DFT results

At the rev-vdW-DF2//r²SCAN+rVV10 level, a full inhibitor layer of 1,3-dimethylimidazol-2-ylidene (bound by IMe → C5H7N2* + ½ H2) on clean Cu(111) surface (1.48 nm² supercell, coverage of 3.4 molecules/nm²) (remark: r2SCAN+rVV10 missed its lab check on layers' densities and losses) shows a mean reaction energy per molecule of -0.72 eV and a ΔE_rxn for re-adsorbing the most weakly bound molecule of -0.32 eV.